Calculated properties

crystal & symmetry & theory & result \\
\hline
Cd3BN3 & P4/mmm & SevenNet-l3i5 (machine-learned potential) & G_VRH 24.55 GPa; VRH Young's modulus 67.58 GPa; elastic stiffness constant C11 149.3 GPa; elastic stiffness constant C12 67.79 GPa; elastic stiffness constant C13 61.10 GPa; elastic stiffness constant C33 142.8 GPa \\
Zr2Nb2B3 & C2/m & PET-OMat-S (machine-learned potential) & G_VRH 85.68 GPa; VRH Young's modulus 217.0 GPa; Poisson's ratio νH in the Hill approximation 0.266; longitudinal sound speed in the polycrystalline material 6.566 km s⁻¹; transverse sound velocity vt of the polycrystalline aggregate 3.705 km s⁻¹; θD^el 495.0 K \\
orthorhombic SnPtSe4 & Imma & PET-OMat-S (machine-learned potential) & G_VRH 24.18 GPa; VRH Young's modulus 58.93 GPa; Poisson's ratio νH in the Hill approximation 0.219; longitudinal sound speed in the polycrystalline material 3.192 km s⁻¹; transverse sound velocity vt of the polycrystalline aggregate 1.916 km s⁻¹; θD^el 211.8 K \\
tetragonal ordered Ba1.5Sr0.5NiAsO6 & P-4m2 & CHGNet 0.3.0 (machine-learned potential) & G_VRH 62.46 GPa; VRH Young's modulus 163.9 GPa; elastic stiffness constant C11 234.6 GPa; elastic stiffness constant C12 99.18 GPa; elastic stiffness constant C13 110.8 GPa; elastic stiffness constant C33 201.5 GPa \\